DFT results

crystal & system & theory & remark & result \\
\hline
pristine Cu(111) & reaction AcOH → OAc* + H* (by O-H scission; AcOH = acetic acid), 0.88 nm² of surface per supercell & r²SCAN+rVV10 & not checked against measurements & reaction energy to the adsorbed products, relative to the separated reactants -1.16 eV \\
loss of one Br atom from adsorbed MoBr$_{4}$ to the Mo(110) surface, leaving MoBr$_{3}$* and Br*, at a bromine precoverage of 5.3 atoms per nm² & slab area 1.12 × 10⁻¹⁴ cm² per cell & rev-vdW-DF2 & this method puts whole depositions too far uphill; it may split as it lands; the layer rearranges into a higher form than its reference, and a lower one may exist & reaction energy E$_{rxn}$, non-interacting separate adsorbates -0.68 eV \\
Ta(CH$_{3}$)* + CH$_{3}$* formation from Ta(CH$_{3}$)$_{2}$* on the (10-11) plane of ε-TaN with a terminating N layer & - & r²SCAN+rVV10//rev-vdW-DF2 & this method puts whole depositions too far uphill & reaction energy E$_{rxn}$, non-interacting separate adsorbates 0.13 eV \\
hydroxylated m-ZrO$_{2}$(-111), bridging OH coverage 4.5 nm⁻² & reaction O-H* + MoO2Cl2 → O-MoO2Cl* + HCl, 1.33 nm² of surface per supercell & HSE06-D3(BJ)//r²SCAN+rVV10 & not checked against measurements & reaction energy to the adsorbed products, relative to the separated reactants -2.81 eV; E(separated products) − E(separated reactants) -2.13 eV; product desorption energy 0.68 eV \\
SiH$_{3}$CH$_{2}$CHCH$_{2}$ dissociation into CH$_{2}$CHCH$_{2}$ and SiH$_{3}$ on the Si-terminated (011) surface of MnP-type RhSi (lattice axes b < a < c) & - & r²SCAN+rVV10//rev-vdW-DF2 & not checked against measurements & reaction energy E$_{rxn}$, non-interacting separate adsorbates -1.10 eV \\
Si$_{0.5}$Ge$_{0.5}$(100)-2×1 capped with one F per dimer atom & etch step (*Si)GeF3 + *Si-F → *Si + *Si + GeF4(g) (GeF4 leaving, with a neighbour's F; once the site has reacted with 2 F2), starting geometry around one Ge atom: Ge-F bonds of 1.70, 1.74 and 1.75 Å, Ge-Si bond of 2.38 Å, in a cell of 1.22 nm² & HSE06-D3(BJ)//r²SCAN+rVV10 with a ωB97M-V cluster correction & r2SCAN+rVV10 missed its lab check on desorption; one random arrangement of the alloy; other bonds change too & energy of reaction with the products at infinite separation 2.76 eV; desorption energy (E$_{des}$) of the gas-phase product 0.45 eV \\
surface reaction cyclo[CH(O)CHCHCHCH](ads) → Cp(ads) + O(ads) on Co(0001) & - & rev-vdW-DF2 & not checked against measurements & reaction energy E$_{rxn}$, non-interacting separate adsorbates -1.14 eV \\
pristine Ru(0001) & reaction [C4H9S]* + AlMe2(OiPr) → Me* + [C4H9S]AlMe(OiPr)* (AlMe2(OiPr) = isopropoxodimethylaluminium) at a full inhibitor layer of butanethiol (bound by BuSH → C4H9S* + ½ H2; 5.7 per nm²), less one molecule per cell,, 1.57 nm² of surface per supercell & r²SCAN+rVV10 & not checked against measurements & reaction energy to the adsorbed products, relative to the separated reactants -1.31 eV \\
transfer of one hydrogen atom from adsorbed CH$_{2}$CH to the Mo/N-terminated β-Mo$_{2}$N(001) surface to leave adsorbed C$_{2}$H$_{2}$ & - & RPBE//rev-vdW-DF2 & not checked against measurements & reaction energy E$_{rxn}$, non-interacting separate adsorbates 0.02 eV \\
conversion of cyclo[CH(SiCl)CHCHCHCH]* to cyclo[CH(Si)CHCHCHCH]* + Cl* over PtSi(011) (Si-terminated, axes chosen so that b < a < c) & - & rev-vdW-DF2 & not checked against measurements & reaction energy E$_{rxn}$, non-interacting separate adsorbates -0.18 eV \\
dissociation of adsorbed CH$_{2}$NH$_{2}$ into adsorbed CHNH$_{2}$ and H on Ni(111) & - & rev-vdW-DF2 & not checked against measurements & reaction energy E$_{rxn}$, non-interacting separate adsorbates -0.01 eV \\
PH(a) → H(a) + P(a) dissociation step on the Al/Ni-terminated NiAl(110) facet & - & optB88-vdW//rev-vdW-DF2 & not checked against measurements & reaction energy E$_{rxn}$, non-interacting separate adsorbates -0.14 eV \\
otherwise H-saturated Si(001)(2×1) & reaction SiCl3* + H* → SiCl2* + HCl(g) (elimination from an adsorbed fragment; the group's Cl leaves with the other site's H) at neighbouring atoms of two dimers in one row (Si-SiCl3 and Si-H), slab model with a 2.36 nm² lateral cell & RPBE//r²SCAN+rVV10 & not checked against measurements; the path's product lies well above the lowest & overall reaction energy, products separated 2.92 eV; ΔE$_{rxn}$ (adsorbed products, before desorption) 3.08 eV; E$_{des}$ of the gaseous product -0.15 eV \\
the reaction CH3CHCH* → CH2CHCH* + H* on Si-terminated IrSi(011) (axes b < a < c) & - & rev-vdW-DF2 & not checked against measurements & reaction energy E$_{rxn}$, non-interacting separate adsorbates -0.21 eV \\
SiCl$_{3}$I(ads) → SiCl$_{2}$I(ads) + Cl(ads) on Si-terminated Mo$_{3}$Si(110) & - & rev-vdW-DF2 & not checked against measurements; an adsorbed state has a lower form, perhaps behind a barrier & reaction energy E$_{rxn}$, non-interacting separate adsorbates -1.35 eV \\
Re(0001) + 1.0 Br nm⁻² (terrace) & etch step *Re + *Br → ReBr(g) (the Re is an adatom, and takes Br from the terrace), periodic surface cell, 1.05 nm² in area & rev-vdW-DF2//r²SCAN+rVV10 & not checked against measurements; the open-shell product is less sure & energy of reaction with the products at infinite separation 7.18 eV; desorption energy (E$_{des}$) of the gas-phase product 6.83 eV; desorption energy of the gas-phase product from its most stable adsorbed configuration found 7.26 eV \\
reaction Ti(CH3CH(CH3)O)2(NH3)* → Ti(CH3CH(CH3)OH)(CH3CH(CH3)O)(NH2)* on N/Ti-terminated TiN(100) & - & RPBE//rev-vdW-DF2 & this method puts whole depositions too far uphill & reaction energy E$_{rxn}$, non-interacting separate adsorbates 0.67 eV \\
loss of one Br atom from adsorbed Al(C$_{2}$H$_{5}$)$_{2}$Br to the Al/Sc-terminated Al$_{3}$Sc(111) surface, leaving Al(C$_{2}$H$_{5}$)$_{2}$* and Br* & - & r²SCAN+rVV10//rev-vdW-DF2 & this method puts whole depositions too far uphill & reaction energy E$_{rxn}$, non-interacting separate adsorbates -0.20 eV \\
amorphous HfO$_{2}$ with 6.7×10¹⁴ OH/cm² & reaction O-H* + HfCp(NMe2)3 → O-Hf(C5H5)(NMe2)2* + HNMe2 (HfCp(NMe2)3 = (cyclopentadienyl)tris(dimethylamido)hafnium) at a full inhibitor layer of ethanethiol (bound by EtSH + OH* → C2H5S* + H2O; 3.3 per nm²), less one molecule per cell,, 1.19 nm² of surface per supercell & optB88-vdW//r²SCAN+rVV10 & not checked against measurements; a spectator ligand has slipped on or left its metal; one patch of a glass that a learned potential made & reaction energy to the adsorbed products, relative to the separated reactants -1.17 eV \\
decomposition of the PF adsorbate to F and P adatoms on rhodium (111) & - & optB88-vdW//rev-vdW-DF2 & not checked against measurements & reaction energy E$_{rxn}$, non-interacting separate adsorbates 0.46 eV \\
wurtzite CoO(0001) with 5.7 bridging OH per nm² (a model of cobalt's native oxide) & reaction O-H* + Ru(dmbd)(CO)3 → O-Ru(CO)3(dmbd·H)* (Ru(dmbd)(CO)3 = tricarbonyl(2,3-dimethylbutadiene)ruthenium), 1.40 nm² cell & rev-vdW-DF2//r²SCAN+rVV10 & not checked against measurements; this method nearly closes the oxide's gap & reaction energy from the separated reactants to the adsorbed products, with the surface annealed -0.46 eV \\
reaction RuH* → Ru* + H* on Ru/Si-terminated CsCl-type RuSi(110) & - & r²SCAN+rVV10//rev-vdW-DF2 & this method puts whole depositions too far uphill & reaction energy E$_{rxn}$, non-interacting separate adsorbates 0.07 eV \\
the reaction SiH4* → SiH3* + H* on Si-terminated tetragonal WSi2(112) & - & RPBE//rev-vdW-DF2 & not checked against measurements & reaction energy E$_{rxn}$, non-interacting separate adsorbates -1.18 eV \\
β-Si3N4(0001) with 6.0 OH and 6.0 NH per nm² & reaction O-H* + HfI4 → O-HfI3* + HI, 1.50 nm² cell & r²SCAN+rVV10 & not checked against measurements; the slab has a lower form & reaction energy to the adsorbed products, relative to the separated reactants -0.76 eV; E(separated products) − E(separated reactants) -0.33 eV; product desorption energy 0.43 eV \\
H-covered Si$_{0.75}$Ge$_{0.25}$(001)-2×1 & reaction H* + H* → H2(g) (recombinative desorption) at the two atoms of one dimer (Si-H and Si-H), slab model with a 2.41 nm² lateral cell & HSE06-D3(BJ)//r²SCAN+rVV10 & not checked against measurements; one random arrangement of the alloy & overall reaction energy, products separated 2.15 eV; ΔE$_{rxn}$ (adsorbed products, before desorption) 2.08 eV; E$_{des}$ of the gaseous product 0.08 eV \\
cyclo[CCCH(O)CHCH]_ad → CCHCHCH(C)O_ad on the (211) surface of Ir & - & r²SCAN+rVV10//rev-vdW-DF2 & not checked against measurements & reaction energy E$_{rxn}$, non-interacting separate adsorbates -0.75 eV \\
amorphous Al$_{2}$O$_{3}$ with 7.2×10¹⁴ OH/cm² & reaction O-H* + MoCl5 → O-MoCl4* + HCl at a full inhibitor layer of bis(dimethylamino)dimethylsilane (bound by SiMe2(NMe2)2 + H* → SiC4H12N* + C2H7N; 1.8 per nm²), 1.11 nm² of surface per supercell & optB88-vdW//r²SCAN+rVV10 & not checked against measurements; one patch of a glass that a learned potential made; the slab has a lower form & reaction energy to the adsorbed products, relative to the separated reactants -1.01 eV; E(separated products) − E(separated reactants) -1.05 eV \\
surface reaction SiHN(C(CH$_{3}$)(NCH(CH$_{3}$)$_{2}$))(CH(CH$_{3}$)$_{2}$)(ads) → SiN(C(CH$_{3}$)(NCH(CH$_{3}$)$_{2}$))(CH(CH$_{3}$)$_{2}$)(ads) + H(ads) on CoSi(100) with Co/Si termination & - & r²SCAN+rVV10//rev-vdW-DF2 & not checked against measurements; the slab's lower magnetic state isn't used & reaction energy E$_{rxn}$, non-interacting separate adsorbates 0.21 eV \\
the reaction RuCl2(CO)3* + AlCl2* → RuCl(CO)3* + AlCl3* on Al-terminated RuAl(100) & - & RPBE//rev-vdW-DF2 & this method puts whole depositions too far uphill & reaction energy E$_{rxn}$, non-interacting separate adsorbates -0.88 eV \\
the reaction SiC* → C* + Si* on Si-terminated C54-TiSi2(111) & - & r²SCAN+rVV10//rev-vdW-DF2 & not checked against measurements; the surface itself rearranges & reaction energy E$_{rxn}$, non-interacting separate adsorbates 0.58 eV \\
methylated amorphous SiO2 (a model of SiOCH), with 2.8 Si-CH3 and 1.4 OH per nm² & reaction Mo(cht)(CO)3 → Mo(cht)(CO)2* + CO (Mo(cht)(CO)3 = tricarbonyl(cycloheptatriene)molybdenum), 1.45 nm² cell & HSE06-D3(BJ)//r²SCAN+rVV10 & not checked against measurements; one patch of a glass that a learned potential made; the slab may have a lower form & reaction energy to the adsorbed products, relative to the separated reactants 0.69 eV; E(separated products) − E(separated reactants) 0.86 eV; product desorption energy 0.17 eV \\
TaI$_{4}$(ads) → TaI$_{3}$(ads) + I(ads) on Al-terminated Al$_{3}$Ta(110) & - & rev-vdW-DF2 & this method puts whole depositions too far uphill & reaction energy E$_{rxn}$, non-interacting separate adsorbates -0.43 eV \\